Compound & Symmetry & Theory & Volume [Å3/atom] \\
\hline
Sn$_2$CaSrTe$_2$S$_2$ & P2/m & vdW-DF2 & 33.0 \\